DFT results

monoclinic Ge2Si2Sn (space group C2/m, monoclinic), (110) surface, H-terminated 8.0 Å slab by N12 → electron affinity (EA) 3.0 eV
CsBF4 (space group Pnma), (010) surface, 8.7 Å film by vdW-DF3-opt1 (remark: doubtful: it includes the strain energy of another functional's geometry) → surface formation energy 0.2 J/m2